First-principles data

r2SCAN predicts that InGaTe2 (space group I4/mcm) (remark: doubtful: this method may have relaxed the cell to another structure than the given one) has a volume of 31 Å3/atom.